[r²SCAN+rVV10] Ag1 Ca1 Sb1 (space group P4/nmm): energy of formation = -0.78 eV/atom
[r²SCAN] Ca1 O8 Si3 Zn1 (space group P-1): energy of formation = -2.91 eV/atom
[r²SCAN+U] CrVO4-type iron(III) vanadate: energy of formation = -2.07 eV/atom; vs observed: FeVO4 (P-1): formation enthalpy = -277.72 kcal/mol (298 K)
[r²SCAN+rVV10] aluminium arsenate (space group Cmmm): energy of formation = -2.24 eV/atom; vs observed: AlAsO4 (P3121): formation enthalpy = -1431.1 kJ/mol (298.15 K)
[r²SCAN+U] Ga2 Ni4 O17 Sr6 (space group P-6m2), spin-unpolarized: energy of formation = -2.07 eV/atom
[r²SCAN+rVV10] NaLi2BiCl6 (space group R-3): energy of formation = -1.74 eV/atom
[r²SCAN] yttrium oxytelluride (space group P-3m1): energy of formation = -3.17 eV/atom
[vdW-DF3-opt2] germanium monosulfide (space group Pca21): energy of formation = -0.31 eV/atom; vs observed: GeS (orthorhombic, Pnma): formation enthalpy = -69 kJ/mol
[r²SCAN] Hf2 S4 Se2 Ta1 (space group R-3m): energy of formation = -1.50 eV/atom
[r²SCAN] Au1 Ba1 Sn1 (space group Imm2): energy of formation = -0.81 eV/atom
[r²SCAN] YHfSi (space group I4/mmm): energy of formation = -0.65 eV/atom
[optB86b-vdW] Bi2ZrO4Cl2 (space group I4/mmm): energy of formation = -2.13 eV/atom
[r²SCAN] Bi2 Co3 Sn1 Zr3 (space group I-4m2): energy of formation = -0.41 eV/atom
[r²SCAN] Al7 Cu16 Nd6 (space group Fm-3m): energy of formation = -0.33 eV/atom
[r²SCAN] PbSb2O6-type calcium metaantimonate (space group P-31m): energy of formation = -2.07 eV/atom
[HSE06+D3] HfCl2 (space group R-3m): energy of formation = -1.78 eV/atom
[r²SCAN] Ca2PdPt (space group Fm-3m): energy of formation = -0.82 eV/atom
[r²SCAN] F6 Mg1 Ni1 (space group R-3): energy of formation = -2.50 eV/atom
[GGA-PBE] As5 Cu5 Y2 (space group I4/mmm): energy of formation = -0.52 eV/atom
[GGA-PBE] NaBa2 (space group I4/mmm): energy of formation = 0.01 eV/atom
[r²SCAN] Be1 Cd3 Te4 (space group P-4m2): energy of formation = -0.49 eV/atom
[r²SCAN+rVV10] BaAlSiH (space group P3m1): energy of formation = -0.56 eV/atom
[r²SCAN] Ca2 Dy1 Si3 (space group Pnma): energy of formation = -0.68 eV/atom
[r²SCAN+U] K1 Mn1 Ni2 O6 (space group R-3): energy of formation = -1.39 eV/atom